[harmonic transition-state theory on optB88-vdW//rev-vdW-DF2] the reaction BCl* → B* + Cl* on Ru(0001) (remark: the same calculation in rev-vdW-DF2 missed its lab check on barriers): log10 k_fwd (s⁻¹) at 200 °C = 5.1, log10 k_fwd (s⁻¹) at 300 °C = 6.4, log10 k_fwd (s⁻¹) at 400 °C = 7.2, log10 of the reverse rate constant in s⁻¹ at 300 °C, per site at unit coverages = 4.7
[scalar-relativistic MP2] free pair of neutral manganese and cobalt atoms, lowest-energy state found, with respect to the isolated atoms (remark: not checked against measurements; less sure, as one determinant describes the pair poorly; far from CCSD(T), as second order isn't enough): energy relative to the separated atoms at R = 1.4 Å = -0.846 eV, energy relative to the separated atoms at R = 1.5 Å = -0.776 eV, energy relative to the separated atoms at R = 1.6 Å = 0.413 eV
[optB88-vdW//r2SCAN+rVV10] W native oxide, modeled as a-WO3 with 4.1 OH/nm², reaction Mo(C6H6)2 → C12H11Mo* + H* (by C-H scission), surface cell area 1.46 nm² (remark: not checked against measurements; a structure isn't fully relaxed; one patch of a glass that a learned potential made; the path was followed in a higher electronic state): reaction energy from the separated reactants to the adsorbed products = -0.37 eV
[CCSD(T)//ωB97X-D3(BJ)] dissociation of gaseous CuF into Cu and F atoms (remark: not checked against measurements): BDE at 0 K = 4.25 eV